Computed values

compound	system	method	remark	binding energy with respect to a gas-phase CH3 radical, positive when bound, with charge q = 0 before and after [eV]	CH3 removal energy to a free CH3 radical with EF at the silicon valence-band maximum [eV]	E_bind (gas-phase CH3 radical reference, >0 = bound), EF at midgap of Si [eV]	binding energy relative to an isolated CH3 radical (positive if bound), EF at the Si conduction-band minimum [eV]
Si dangling bond backed by Si_2O, with added CH3, in the interface region of HfO2 on a Si(001) substrate	0.5 Å deep in Si, interface 1, top HfO2/Si(001) interface	HISS	one site in one model; the site was built around H, so may be tight; a lower structure may be missing; not checked against measurements	2.88	2.46	2.88	2.84